Calculated properties

Si (Fd-3m) with Zn on 0.781% of the Si sites (3.9×10²⁰ cm⁻³), periodic array of neutral dopants, at the undoped r2SCAN lattice | DFT-r2SCAN (remark: not checked against measurements) | calculated strain-only band gap change ΔE_g on doping 0.001 eV
GaAs (F-43m) with 6.25% of the Ga atoms replaced by Pb (1.4×10²¹ cm⁻³), periodic array of neutral dopants, at the undoped r2SCAN lattice | DFT-r2SCAN (remark: not checked against measurements) | calculated strain-only band gap change ΔE_g on doping -0.235 eV